Calculated properties

Calculations on bond cleavage in cyclo[C(CCH)CHCHCHCH]* yielding cyclo[C(C)CHCHCHCH]* and CH* on the Mo(110) slab with harmonic transition-state theory on RPBE//rev-vdW-DF2 yield a 200 °C forward rate constant, log10(k/s⁻¹) of 1.6, a 300 °C forward rate constant, log10(k/s⁻¹) of 3.7, a 400 °C forward rate constant, log10(k/s⁻¹) of 5.2 and a log10 of the site-normalized backward rate constant in s⁻¹ at unit coverages, 300 °C of 2.2.
Calculations on *CH3F → *CH3 + *F on RuAl(100) (Al-terminated) with harmonic transition-state theory on RPBE//rev-vdW-DF2 (remark: a structure isn't fully relaxed) yield a 200 °C forward rate constant, log10(k/s⁻¹) of 10.1, a 300 °C forward rate constant, log10(k/s⁻¹) of 10.6, a 400 °C forward rate constant, log10(k/s⁻¹) of 11.0, a log10 of the site-normalized backward rate constant in s⁻¹ at unit coverages, 300 °C of -14.3 and a log10 of the reaction probability per incident gas molecule at 300 °C of -4.8.
With harmonic transition-state theory on optB88-vdW//rev-vdW-DF2, we obtain for CHCCC(a) → CCCC(a) + H(a) on the Ru(10-15) facet (remark: the same calculation in rev-vdW-DF2 missed its lab check on barriers) a 200 °C forward rate constant, log10(k/s⁻¹) of 6.2, a 300 °C forward rate constant, log10(k/s⁻¹) of 7.4, a 400 °C forward rate constant, log10(k/s⁻¹) of 8.2 and a log10 of the site-normalized backward rate constant in s⁻¹ at unit coverages, 300 °C of 6.2.
Calculations on the reaction Al(Me-amd)(CH3)2* → Al(CH3)2* + Me-amd* on Cu(111) (Me-amd: N,N'-dimethylacetamidinate) with harmonic transition-state theory on r²SCAN+rVV10//rev-vdW-DF2 (remark: the same calculation in rev-vdW-DF2 missed its lab check on barriers) yield a 200 °C forward rate constant, log10(k/s⁻¹) of 8.2, a 300 °C forward rate constant, log10(k/s⁻¹) of 9.3, a 400 °C forward rate constant, log10(k/s⁻¹) of 10.0, a log10 of the site-normalized backward rate constant in s⁻¹ at unit coverages, 300 °C of 11.5 and a log10 of the reaction probability per incident gas molecule at 300 °C of -0.1.
Calculations on the reaction Rh(cod)(Cp)* + H* → Rh(cod)* + CpH* on Rh(111) precovered with 5.1 H per nm² (1.57 nm² cell, cod: 1,5-cyclooctadiene) with harmonic transition-state theory on optB88-vdW//rev-vdW-DF2 (remark: the same calculation in rev-vdW-DF2 missed its lab check on clean surfaces' barriers; the path may rise further; a lower path may have been missed; only an estimate, as no saddle converged; may be too fast, as any rise to the separated fragments isn't counted) yield a log10 of the forward rate coefficient in s⁻¹ per surface site at 200 °C, for unit coverages of the reactants of 5.0, a log10 of the forward rate coefficient in s⁻¹ per surface site at 300 °C, for unit coverages of the reactants of 6.4 and a log10 of the forward rate coefficient in s⁻¹ per surface site at 400 °C, for unit coverages of the reactants of 7.4.
With harmonic transition-state theory on r²SCAN+rVV10//rev-vdW-DF2, we obtain for HCOO(a) → HCO(a) + O(a) on the Ir(111) facet (remark: the same calculation in rev-vdW-DF2 missed its lab check on barriers) a 200 °C forward rate constant, log10(k/s⁻¹) of -2.3, a 300 °C forward rate constant, log10(k/s⁻¹) of 0.3, a 400 °C forward rate constant, log10(k/s⁻¹) of 2.2 and a log10 of the site-normalized backward rate constant in s⁻¹ at unit coverages, 300 °C of 4.2.
With harmonic transition-state theory on optB88-vdW//rev-vdW-DF2, we obtain for the bond-breaking step that turns adsorbed Ti(NH2)Cl4 into adsorbed Ti(NH2)Cl3 plus chlorine adatom on N/Ti-terminated TiN(100) (remark: the same calculation in rev-vdW-DF2 missed its lab check on barriers) a 200 °C forward rate constant, log10(k/s⁻¹) of 5.5, a 300 °C forward rate constant, log10(k/s⁻¹) of 6.8, a 400 °C forward rate constant, log10(k/s⁻¹) of 7.7 and a log10 of the site-normalized backward rate constant in s⁻¹ at unit coverages, 300 °C of 0.1.
Calculations on the reaction COOH* → CO2* + H* on Si-terminated C54-TiSi2(111) with harmonic transition-state theory on r²SCAN+rVV10//rev-vdW-DF2 (remark: the same calculation in rev-vdW-DF2 missed its lab check on barriers) yield a 200 °C forward rate constant, log10(k/s⁻¹) of 5.4, a 300 °C forward rate constant, log10(k/s⁻¹) of 6.8, a 400 °C forward rate constant, log10(k/s⁻¹) of 7.8 and a log10 of the site-normalized backward rate constant in s⁻¹ at unit coverages, 300 °C of 1.7.
Calculations on the elementary step MoO2I* + * → MoOI* + O* on tetragonal MoSi2(112) with Si termination with harmonic transition-state theory on r²SCAN+rVV10//rev-vdW-DF2 (remark: the same calculation in rev-vdW-DF2 missed its lab check on barriers; the surface itself rearranges; only an estimate, as no saddle converged) yield a 200 °C forward rate constant, log10(k/s⁻¹) of 5.7, a 300 °C forward rate constant, log10(k/s⁻¹) of 6.9 and a 400 °C forward rate constant, log10(k/s⁻¹) of 7.8.
With harmonic transition-state theory on optB88-vdW//rev-vdW-DF2, we obtain for the decomposition of adsorbed CH3N(CH2)NH2 to adsorbed CH3NCH2 and NH2 over the Mo/N-terminated (001) surface of β-Mo2N (remark: the same calculation in rev-vdW-DF2 missed its lab check on barriers) a 200 °C forward rate constant, log10(k/s⁻¹) of 11.2, a 300 °C forward rate constant, log10(k/s⁻¹) of 11.6, a 400 °C forward rate constant, log10(k/s⁻¹) of 11.9 and a log10 of the site-normalized backward rate constant in s⁻¹ at unit coverages, 300 °C of -6.9.
Calculations on SiFN(CH3)2* → N(CH3)2* + SiF* on Ni-terminated δ-Ni2Si(100) (b < a < c) with harmonic transition-state theory on rev-vdW-DF2 (remark: this method missed its lab check on barriers) yield a 200 °C forward rate constant, log10(k/s⁻¹) of 1.6, a 300 °C forward rate constant, log10(k/s⁻¹) of 3.7, a 400 °C forward rate constant, log10(k/s⁻¹) of 5.1 and a log10 of the site-normalized backward rate constant in s⁻¹ at unit coverages, 300 °C of 7.5.
With harmonic transition-state theory on rev-vdW-DF2, we obtain for the elementary step SiF2* + * → SiF* + F* on tetragonal WSi2(112) with Si termination (remark: this method missed its lab check on barriers; the surface itself rearranges) a 200 °C forward rate constant, log10(k/s⁻¹) of 5.0, a 300 °C forward rate constant, log10(k/s⁻¹) of 6.3, a 400 °C forward rate constant, log10(k/s⁻¹) of 7.2, a log10 of the site-normalized backward rate constant in s⁻¹ at unit coverages, 300 °C of 5.2 and a log10 of the reaction probability per incident gas molecule at 300 °C of 0.0.